Computed values

W3O6(P2O7) in P-62m / PBEsol / min. plasma freq. over all directions: 0.54 eV / largest principal plasma frequency: 4.71 eV / vF (rms): 5.09 10⁵ m/s / product of bulk resistivity and electron mean free path: 39.5 10⁻¹⁶ Ω m² / best-axis resistivity scaling figure of merit ρ0 × λ: 14.6 10⁻¹⁶ Ω m² / resistivity scaling figure of merit ρ0 × λ (worst axis): 259.8 10⁻¹⁶ Ω m²
BiPtBa in P-6m2, #187 / r2SCAN+rVV10 / min. plasma freq. over all directions: 2.33 eV / largest principal plasma frequency: 4.58 eV / Drude plasma frequency for E ∥ a: 4.58 eV / Drude plasma frequency for E ∥ b: 4.58 eV / plasma frequency along the c axis: 2.33 eV / vF (rms): 5.37 10⁵ m/s
AuPd7Ge in Imm2, #44 / r²SCAN / min. plasma freq. over all directions: 4.74 eV / largest principal plasma frequency: 5.04 eV / Drude plasma frequency for E ∥ a: 5.04 eV / Drude plasma frequency for E ∥ b: 4.75 eV / plasma frequency along the c axis: 4.74 eV / vF (rms): 3.82 10⁵ m/s
Ho2CsTe3 in R3m, #160 / PBEsol / min. plasma freq. over all directions: 0.31 eV / largest principal plasma frequency: 3.39 eV / vF (rms): 6.01 10⁵ m/s / product of bulk resistivity and electron mean free path: 39.0 10⁻¹⁶ Ω m² / best-axis resistivity scaling figure of merit ρ0 × λ: 26.1 10⁻¹⁶ Ω m² / majority-minus-minority spin polarisation of the current: 0.00 %
Mg3Cd5SbN in P4mm / r²SCAN / min. plasma freq. over all directions: 0.17 eV / largest principal plasma frequency: 5.28 eV / Drude plasma frequency for E ∥ a: 5.28 eV / Drude plasma frequency for E ∥ b: 5.28 eV / plasma frequency along the c axis: 0.17 eV / vF (rms): 8.57 10⁵ m/s
Na6CaLaTe2 in P4/nmm / r²SCAN / min. plasma freq. over all directions: 1.10 eV / largest principal plasma frequency: 3.19 eV / Drude plasma frequency for E ∥ a: 3.19 eV / Drude plasma frequency for E ∥ b: 3.19 eV / plasma frequency along the c axis: 1.10 eV / vF (rms): 4.71 10⁵ m/s
Na5As3 in P4/mmm, #123 / r²SCAN / min. plasma freq. over all directions: 0.29 eV / largest principal plasma frequency: 6.64 eV / Drude plasma frequency for E ∥ a: 6.64 eV / Drude plasma frequency for E ∥ b: 6.64 eV / plasma frequency along the c axis: 0.29 eV / vF (rms): 7.86 10⁵ m/s
LaTe2S in Cmcm / PBEsol / min. plasma freq. over all directions: 0.29 eV / largest principal plasma frequency: 7.94 eV / vF (rms): 16.31 10⁵ m/s / product of bulk resistivity and electron mean free path: 19.2 10⁻¹⁶ Ω m² / best-axis resistivity scaling figure of merit ρ0 × λ: 12.7 10⁻¹⁶ Ω m² / majority-minus-minority spin polarisation of the current: 0.00 %
TiPd3 in P63/mmc / PBEsol / min. plasma freq. over all directions: 2.44 eV / largest principal plasma frequency: 2.82 eV / Drude plasma frequency for E ∥ a: 2.44 eV / Drude plasma frequency for E ∥ b: 2.44 eV / plasma frequency along the c axis: 2.82 eV / vF (rms): 2.64 10⁵ m/s
Ba4Bi3HgO12 in R-3c / r2SCAN+rVV10 / min. plasma freq. over all directions: 2.57 eV / largest principal plasma frequency: 2.67 eV / Drude plasma frequency for E ∥ a: 2.57 eV / Drude plasma frequency for E ∥ b: 2.57 eV / plasma frequency along the c axis: 2.67 eV / vF (rms): 8.12 10⁵ m/s